Simulation summary

Crystal	Space group	Theory	Remark	Result
AgInMgSi	Cm	PBEsol	-	density of states within about 0.2 eV of the Fermi level 0.337 states/eV per atom; mean Fermi velocity 5.919 10⁵ m/s; Drude plasma energy (mean over directions) 4.740 eV; resistivity times mean free path, ρλ (mean over directions) 16.87 10⁻¹⁶ Ω m²
BrCl3Fr6H2	Cm	PBEsol	doubtful	hole mass (harmonic mean over directions) 5.522 m_e